{"formula": "ordered AlP0.75Sb0.25", "sg": "P3m1", "xc": "DFT-r2SCAN", "density ρ [g/cm³]": 2.968, "mean nearest-neighbour distance [Å]": 2.408, "a-axis length [Å]": 3.981, "lattice parameter c [Å]": 13.15, "average of the 4 shortest interatomic distances from the Al site [Å]": 2.451}